Relaxed structures from a DFT study of a free-standing (111) film of 5 cation layers cut from cubic (fluorite, Fm-3m) CeO2; with 3 NH3 taken up on each face per 51 Å² cell

They can include metastable forms, forms that only their symmetry keeps from distorting, and reference structures, such as a clean host or a free molecule. Many lattices were held, and may come from another functional. Learned potentials proposed many of the starting structures, and made any amorphous part.

A film (20 Ce, 18 H, 6 N and 40 O atoms), relaxed in r2SCAN+rVV10:
84
Lattice="7.6747 0 0 3.8374 6.6465 0 0 0 33.8" pbc="T T F"
H 1.886 1.191 6.993
H 7.823 3.759 7.302
H 6.501 1.437 7.449
N 1.132 1.599 7.534
H 7.3 5.334 7.47
H 4.851 1.521 7.633
H 5.617 0.069 7.711
N 5.696 1.054 7.94
N 7.353 4.424 7.909
H 0.744 0.866 8.138
H 1.53 2.322 8.144
H 6.41 4.079 8.09
O 3.782 0.05 9.883
O 1.967 3.343 9.856
O 5.668 3.362 9.874
O 3.894 6.625 9.854
Ce 5.745 1.145 10.613
Ce 7.689 4.468 10.614
Ce 1.933 1.114 10.695
Ce 3.836 4.454 10.682
O 7.661 2.251 11.393
O 9.576 5.581 11.411
O 3.84 2.225 11.476
O 5.779 5.549 11.471
O 1.902 1.134 12.981
O 5.77 1.132 12.983
O 7.693 4.446 12.978
O 3.825 4.463 12.98
Ce 3.842 2.238 13.78
Ce 7.669 2.244 13.765
Ce 5.761 5.557 13.778
Ce 9.59 5.568 13.768
O 3.835 0.026 14.551
O 7.678 0.023 14.561
O 9.598 3.345 14.56
O 5.754 3.352 14.552
O 3.843 2.238 16.127
O 7.671 2.243 16.123
O 5.761 5.561 16.127
O 9.59 5.565 16.121
Ce 3.839 0.024 16.907
Ce 7.675 0.024 16.906
Ce 5.757 3.348 16.912
Ce 9.594 3.349 16.906
O 1.922 1.132 17.687
O 5.756 1.129 17.692
O 3.837 4.457 17.691
O 7.676 4.458 17.692
O 3.838 0.025 19.264
O 7.681 0.025 19.258
O 5.754 3.344 19.258
O 9.592 3.351 19.258
Ce 1.92 1.125 20.038
Ce 5.751 1.134 20.04
Ce 7.682 4.459 20.04
Ce 3.838 4.456 20.052
O 7.675 2.24 20.825
O 3.821 2.251 20.839
O 5.756 5.542 20.838
O 9.613 5.572 20.839
O 1.912 1.102 22.359
O 5.735 1.151 22.359
O 3.838 4.456 22.426
O 7.704 4.464 22.36
Ce 7.675 2.239 23.118
Ce 3.799 2.227 23.178
Ce 5.787 5.535 23.178
Ce 9.603 5.602 23.179
O 3.838 0.024 23.888
O 1.898 3.261 23.95
O 7.612 0.086 23.952
O 5.842 3.369 23.95
H 5.083 2.808 25.683
H 9.466 4.195 25.681
H 4.636 6.342 25.682
N 4.319 2.172 25.932
N 9.293 5.173 25.934
N 5.569 6.002 25.933
H 2.336 0.163 26.047
H 4.709 1.24 26.032
H 8.291 5.296 26.034
H 3.888 2.453 26.803
H 9.751 5.404 26.807
H 5.539 5.477 26.797

A film (20 Ce, 18 H, 6 N and 40 O atoms), relaxed in r2SCAN+rVV10:
84
Lattice="7.6747 0 0 3.8374 6.6465 0 0 0 33.8" pbc="T T F"
H 5.706 1.133 6.984
H 3.963 3.698 7.29
H 2.643 1.371 7.438
N 4.951 1.54 7.524
H 3.43 5.268 7.457
H 0.995 1.467 7.625
H 1.749 0.009 7.701
N 1.837 0.993 7.931
N 3.492 4.36 7.898
H 4.562 0.806 8.127
H 5.347 2.262 8.135
H 2.553 4.008 8.084
O 5.783 3.281 9.846
O 7.711 6.565 9.846
O 9.484 3.3 9.863
O 11.437 6.635 9.875
Ce 1.887 1.083 10.603
Ce 3.831 4.406 10.604
Ce 5.749 1.053 10.685
Ce 7.653 4.392 10.673
O 3.802 2.19 11.384
O 5.718 5.518 11.401
O 7.656 2.163 11.467
O 9.596 5.486 11.46
O 1.912 1.069 12.973
O 5.718 1.072 12.971
O 3.834 4.385 12.969
O 7.642 4.402 12.971
Ce 3.811 2.182 13.756
Ce 7.658 2.177 13.771
Ce 5.731 5.506 13.758
Ce 9.578 5.495 13.768
O 9.57 3.289 14.543
O 11.488 6.612 14.542
O 5.74 3.282 14.55
O 7.657 6.607 14.551
O 3.812 2.183 16.113
O 7.659 2.177 16.121
O 5.731 5.502 16.11
O 9.577 5.498 16.116
Ce 1.899 3.287 16.905
Ce 5.734 3.288 16.898
Ce 3.817 6.608 16.898
Ce 7.654 6.609 16.891
O 1.9 1.065 17.68
O 5.734 1.067 17.676
O 3.817 4.398 17.686
O 7.653 4.4 17.683
O 1.896 3.282 19.246
O 5.735 3.283 19.245
O 7.656 6.613 19.254
O 11.49 6.614 19.254
Ce 1.898 1.066 20.026
Ce 5.732 1.064 20.027
Ce 3.819 4.4 20.038
Ce 7.653 4.402 20.041
O 3.817 2.193 20.825
O 7.647 2.194 20.825
O 5.741 5.49 20.823
O 9.574 5.482 20.827
O 5.733 1.044 22.335
O 1.887 1.062 22.33
O 3.823 4.417 22.396
O 7.656 4.413 22.412
Ce 3.814 2.178 23.123
Ce 7.646 2.159 23.111
Ce 5.741 5.518 23.194
Ce 9.59 5.497 23.192
O 3.785 0.047 23.932
O 7.649 0.024 23.922
O 1.917 3.243 23.95
O 5.725 3.214 23.952
H 6.837 3.07 25.669
H 8.49 3.116 25.663
H 8.618 6.416 25.717
N 5.637 5.52 25.866
N 9.385 5.768 25.898
H 4.745 5.098 26.098
H 5.62 6.487 26.169
N 7.666 3.102 26.273
H 10.147 6.266 26.34
H 6.372 5.017 26.36
H 9.04 5.03 26.503
H 7.689 2.246 26.816

A film (20 Ce, 18 H, 6 N and 40 O atoms), relaxed in r2SCAN+rVV10:
84
Lattice="7.6747 0 0 3.8374 6.6465 0 0 0 33.9" pbc="T T F"
H 1.941 1.068 7.001
H 7.126 4.928 7.309
N 1.917 0.211 7.542
H 8.224 3.684 7.472
H 4.458 4.939 7.455
H 3.717 3.465 7.647
H 2.832 4.847 7.716
N 7.467 4.189 7.915
N 3.727 4.432 7.949
H 1.087 0.241 8.144
H 6.695 3.548 8.101
H 2.741 0.195 8.153
O 3.842 0.065 9.864
O 7.648 0.093 9.862
O 1.898 3.284 9.891
O 5.71 3.26 9.882
Ce 3.828 4.436 10.62
Ce 7.678 4.458 10.621
Ce 1.895 1.15 10.702
Ce 5.738 1.129 10.691
O 5.743 5.543 11.4
O 9.585 5.536 11.419
O 3.809 2.246 11.484
O 7.659 2.264 11.479
O 1.896 1.113 12.988
O 5.741 1.115 12.988
O 3.829 4.465 12.991
O 7.659 4.473 12.986
Ce 3.822 2.242 13.787
Ce 7.657 2.244 13.786
Ce 5.741 5.554 13.771
Ce 9.58 5.555 13.777
O 3.822 0.026 14.568
O 7.658 0.025 14.568
O 5.743 3.341 14.56
O 9.578 3.343 14.558
O 3.821 2.243 16.134
O 7.661 2.242 16.134
O 5.741 5.557 16.126
O 9.578 5.556 16.132
Ce 3.821 0.022 16.913
Ce 7.661 0.022 16.913
Ce 5.741 3.347 16.915
Ce 9.578 3.346 16.919
O 1.903 1.128 17.699
O 5.742 1.132 17.694
O 3.826 4.453 17.699
O 7.655 4.454 17.699
O 3.825 0.025 19.265
O 7.657 0.02 19.265
O 5.743 3.343 19.272
O 9.578 3.347 19.262
Ce 5.74 1.134 20.047
Ce 7.656 4.448 20.047
Ce 3.826 4.456 20.048
Ce 1.905 1.128 20.056
O 3.809 2.243 20.844
O 7.675 2.223 20.845
O 5.747 5.572 20.841
O 9.573 5.559 20.838
O 1.912 1.122 22.428
O 5.727 1.145 22.362
O 7.641 4.434 22.369
O 3.836 4.463 22.37
Ce 9.568 5.561 23.13
Ce 7.671 2.22 23.187
Ce 3.837 2.265 23.174
Ce 5.766 5.55 23.187
O 7.586 0.031 23.948
O 5.707 3.343 23.922
O 9.578 3.391 23.936
O 7.691 6.609 23.955
H 3.479 0.951 25.709
H 6.449 2.762 25.667
H 4.516 6.141 25.695
H 2.527 2.31 25.844
N 3.47 1.945 25.95
N 5.302 5.533 25.934
N 7.38 2.447 25.954
H 4.951 4.592 26.082
H 7.864 3.232 26.373
H 7.301 1.698 26.63
H 5.774 5.859 26.767
H 3.791 2.08 26.899
